DFT results

We ran harmonic transition-state theory on r2SCAN+rVV10//rev-vdW-DF2 on the RuF dissociation step (RuF(a) → Ru(a) + F(a)) on Ru(0001) with an existing silicon adlayer of 15.7 atoms/nm² (slab cell with a surface area of 1.02 nm²) (remark: the same calculation in rev-vdW-DF2 missed its lab check on clean surfaces' barriers; the barrier may be too high, as the path starts above the reactants' lowest state; the saddle has no imaginary mode on a rigid slab; the layer is metastable; an earlier saddle may be higher) and found that its log10 of the forward rate constant in s⁻¹ at 200 °C is 6.7, its log10 of the forward rate constant in s⁻¹ at 300 °C is 7.7, its log10 of the forward rate constant in s⁻¹ at 400 °C is 8.3 and its log10 of the reverse reaction rate per site in s⁻¹ at unit coverages and 300 °C is 6.0. We ran transition-state theory on r2SCAN+rVV10 (no better than guessing on published processes) on the initial uptake of HfCl4 after the inhibitor acetic acid (100 Pa; a layer with a one-molecule gap in each cell wherever it stays, which leaves SiOCH with none) on clean Cu(111) vs. SiOCH modelled as methylated a-SiO$_2$ with 2.8 Si-CH$_3$/nm² and 1.4 OH/nm² (under 10 Pa of precursor) (remark: this method missed its lab check on sticking probabilities; first steps on ideal surfaces, not a film's selectivity; one patch of a glass that a learned potential made; the slab may have a lower form; this approach missed its lab check on selectivity; uptake on Cu(111) is rough) and found that its decadic logarithm of the uptake rate ratio r(Cu(111))/r(SiOCH) at 150 °C is 0.7, its decadic logarithm of the uptake rate ratio r(Cu(111))/r(SiOCH) at 250 °C is 1.4 and its decadic logarithm of the uptake rate ratio r(Cu(111))/r(SiOCH) at 350 °C is 1.8. We ran RPBE on a perfect crystal of fcc Rh (pulled normal to (111) at 0 K with the lateral lattice held and no shear, in its smallest cell, which allows no slip) (remark: not checked against measurements) and found that its ideal tensile strength (maximum normal stress) is 35.0 GPa. When [Pb(NH$_3$)(H$_2$O)$_5$]²⁺(aq) (distorted pentagonal pyramidal, singlet) is calculated with B3LYP-D4/C-PCM with no outer waters, the largest harmonic wavenumber is 3840 1/cm. We ran LC-ωPBE-D3(BJ)/SMD//B3LYP-D4 on the aqueous cleavage of the Si-H bond of Si-H on the dimer of a nine-atom cage cut from Si(100) and capped with H (a cluster model of silicon) by HF (3 additional explicit water molecules, 1 M etchant, direct pathway without adduct formation) (remark: this method missed its lab check; the change with temperature is unreliable) and found that its log10 of the reaction rate per bond in 1/s from the Eyring equation at 80 °C with 1 M etchant is -7.6. We ran r2SCAN + Landauer transport on aluminum replacing ruthenium at a Σ9 (221)/[1-10] symmetrical tilt grain boundary in RuAl with the CsCl structure (with 3.75 solute atoms per square nanometre) (remark: this method missed its lab check on pure metals' clean boundaries; may not be converged) and found that its solute-induced increase in specific grain boundary resistance is 1 fΩ m², its specific resistance is 1.85 fΩ m², its mean electron reflection probability is 71.9 % and its Landauer–Büttiker conductance per unit area is 0.3879 ×10¹⁵ S/m². When the reaction Ga-O + H2O → Ga-OH + H-O of one molecule with one Ga-O bond in amorphous Ga2O3 (at one 1.84 Å bond picked as typical, with the attacked Ga bonded to 4 O, and the leaving O to 3 Ga at angles of 114° and 114° to the bond) is calculated with PBE0-D3(BJ) on r2SCAN+rVV10 geometries (remark: the same calculation in r2SCAN+rVV10 missed its lab check on reaction energies; a learned potential made the glass; other bonds change too; the search is unsure in glasses with a metal; the attacked bond doesn't fully break), the product-state energy with the free molecule plus empty glass as the zero of energy (negative = more stable) is -0.04 eV. When Hf(HN(CH3)2)(N(CH3)2)2(NH2) adsorbed on Hf/N-terminated HfN(100) is calculated with rev-vdW-DF2 (remark: the program warned about an electronic state), the shortest Hf–N bond length between adsorbate and surface is 2.15 Å, the shortest bond from adsorbate Hf to surface Hf is 3.12 Å, the shortest N–Hf bond length between adsorbate and surface is 2.28 Å, the longest Hf–N bond in the adsorbed species is 2.42 Å and the longest C–N bond in the adsorbed species is 1.48 Å. We ran RPBE ΔSCF on r2SCAN+rVV10 geometries on a Co atom (bonded to 7 C, and to 3 Mo of the surface) of intact adsorbed CoCp(CO)2 on pristine molybdenum (110) substrate (at a coverage of 0.89/nm²) (remark: its lab check passed, but had no case like this; its calibration, in a metal, may not carry over; less sure for a transition metal in a compound) and found that its E$_B$(Co 2p3/2) (E$_F$ = 0, calibrated to one experimental line) is 779.21 eV. We ran PBEsol on HSE06 geometries on a N substitutional on O ($\mathrm{N_{O}}$) in ZrSiO$_4$ (space group No. 141) (spin-1/2 center with charge 0, near-Cs symmetry) and found that its combined contribution of all nitrogen atoms to the net spin magnetisation is 0.78 electrons, its combined contribution of all oxygen atoms to the net spin magnetisation is 0.21 electrons, its combined contribution of all silicon atoms to the net spin magnetisation is 0.01 electrons and its combined contribution of all zirconium atoms to the net spin magnetisation is -0.01 electrons. We ran r2SCAN-D4//PBE0-D3(BJ) on the gas-phase reaction B(tBu)Cl2 → BHCl2 + Me2C=CH2 (remark: not checked against measurements) and found that its 298 K reaction enthalpy is 117.9 kJ mol⁻¹. When a Hf atom (in C11H13Hf; bonded to 11 C, and to O of the surface) of reacted HfCp2Me2 (split into C11H13Hf (on O) and CH3 (on Si)) on dried amorphous SiO$_2$ surface with strained, exposed Si and a free OH density of 1.4 nm⁻² (at a coverage of 0.69/nm²) is calculated with r2SCAN ΔSCF on r2SCAN+rVV10 geometries (remark: not checked against measurements; one small patch, and a learned potential made the glass; the surface is metastable, as it has a lower form; other products may be lower; less sure for a transition metal in a compound), the core-level Hf 4f7/2 binding-energy shift (relative to Hf bonded to 12 C in gaseous HfCp2Me2) is 0.42 eV, the initial-state part of the Hf 4f7/2 shift (relative to Hf bonded to 12 C in gaseous HfCp2Me2) is 0.93 eV and the final-state (screening) part of the Hf 4f7/2 shift (relative to Hf bonded to 12 C in gaseous HfCp2Me2) is -0.51 eV. When gaseous Zn(OH) (name: hydroxozinc) is calculated with ωB97M-V without VV10//ωB97X-D3(BJ) (remark: not checked against measurements), the electronic contribution to the mean static polarizability is 5.95 Å^3. We ran r2SCAN on Y,Ta co-doped antipolar orthorhombic Pbca HfO$_2$ with 3.12% Y and 3.12% Ta on the cation sites (σ = 0, single SQS configuration, Hf$_{30}$YTaO$_{64}$) (remark: not checked against measurements) and found that its relative energy with respect to the ferroelectric Pca2_1 phase is -15.9 meV per formula unit. When gaseous Si2HCl5 (name: pentachlorodisilane) is calculated with r2SCAN-D4//ωB97X-D3(BJ) (remark: not checked against measurements), the anion vertical electron detachment energy (VEDE) is 2.60 eV. We ran RPBE//rev-vdW-DF2 on HI* + O* → OH* + I* on the Si-terminated IrSi(011) surface (b < a < c) (remark: not checked against measurements) and found that its reaction energy for separately adsorbed reactants and products is -2.66 eV. When a surface Ga atom (bonded to 3 As, and to O of the adsorbate; 0.4 Å below the adsorbate-free surface's top heavy atom) beside intact adsorbed acetylacetone (enol) on clean (110)-oriented GaAs surface (at a coverage of 0.74/nm²) is calculated with r2SCAN on r2SCAN+rVV10 geometries, the Bader effective charge of gallium in the ground state is 0.87 e and the Bader atomic charge q(Ga) in the core-hole final state, hole charge counted is 0.85 e. We ran binary-encounter-Bethe (BEB) theory on Hartree-Fock orbitals with an ωB97M-V threshold on gaseous TaF4(NHMe) (name: tetrafluoro(methylamido)tantalum) (remark: not checked against measurements; Hartree-Fock's electronic state may differ from DFT's) and found that its maximum of the total ionization cross section σ$_{ion}$(E) for electron collisions is 11.4 Å² and its electron energy at the ionization cross section maximum is 106 eV. We ran transition-state theory with Eckart tunneling on PW6B95-D3(BJ)//ωB97X-D3(BJ) on the gas-phase formation of SiHCl(CH3)2 and Al(CH3)Cl2 from SiH(CH3)3 and AlCl3 via ligand exchange (remark: not checked against measurements) and found that its log₁₀ of the rate coefficient in cm³ molecule⁻¹ s⁻¹ at 100 °C in the high-pressure limit is -28.7, its log₁₀ of the rate coefficient in cm³ molecule⁻¹ s⁻¹ at 200 °C in the high-pressure limit is -25.7, its log₁₀ of the rate coefficient in cm³ molecule⁻¹ s⁻¹ at 300 °C in the high-pressure limit is -23.8 and its log₁₀ of the rate coefficient in cm³ molecule⁻¹ s⁻¹ at 400 °C in the high-pressure limit is -22.4. When Ta(HBr)(NH)_ad on N-term. ε-TaN(10-11) is calculated with rev-vdW-DF2, the q$_{ads}$ (Bader) is -0.23 e, the ΔΦ$_{ads}$ at an area of 1.12 nm² per adsorbate is -0.79 eV and the highest harmonic wavenumber of the adsorbate is 3329 1/cm. We ran LDA on polar orthorhombic (Pca21) ZrO2 with Al on 6.25% of the cation sites and compensating vacancies on 1.56% of the O sites (clamped to the polar phase's (001) plane at 0% biaxial strain, in its own lowest orientation, one quasi-random Zr30Al2O63 cell) (remark: not checked against measurements) and found that its shortest lattice parameter of the pseudocubic cell is 5.000 Å, its intermediate pseudocubic lattice parameter is 5.018 Å and its largest pseudocubic lattice parameter is 5.190 Å. When the aqueous conversion of [Ba(HO2)(H2O)8]⁺ (capped square antiprismatic, singlet, ligand bound by 1 O, protonated at O) to [Ba(HO2)(H2O)6]⁺ (square antiprismatic, singlet, ligand bound by 1 O and 1 OH, protonated at coordinated O) (balanced by liquid water; ligand, in any protonation state: peroxide) is calculated with r2SCAN-D4/SMD//B3LYP-D4 with no outer waters (remark: not checked against measurements), the standard free energy change ΔG° at 25 °C is -11.0 kJ mol⁻¹. We ran r2SCAN+rVV10 on one Au atom on free-standing nanoporous graphene with a H-terminated one-ring pore (6 C atoms removed, 6 rim atoms each bonded to one H) (remark: not checked against measurements) and found that its penetration barrier through the sheet from the landing site is 1.53 eV. When Cu(dmap)2 adsorbed on Al-terminated θ-CuAl2(001) precovered with 3.8 CH3 per nm² (1.83 nm² cell, dmap: 1-dimethylamino-2-propoxide) is calculated with optB88-vdW//rev-vdW-DF2 (remark: the same calculation in rev-vdW-DF2 missed its lab check on clean surfaces; the surface itself rearranges; the layer rearranges into a higher form than its reference, and a lower one may exist; the search may have missed a lower arrangement of the layer; it binds differently on the clean surface), the coverage-induced change in adsorption energy from the clean surface (positive if weaker) is 0.00 eV.